Crystal; Case; Functional; Remark; Log10 of the reaction probability per collision from the gas (300 °C, if the layer doesn't block it)
loss of one H atom from adsorbed CH3CH2OH to the Mo(110) surface, leaving CH2CH2OH* and H*, at a bromine precoverage of 5.3 atoms per nm²; 1.12 nm² cell; harmonic transition-state theory on RPBE//rev-vdW-DF2; any barrier to entering the layer is left out; -17.4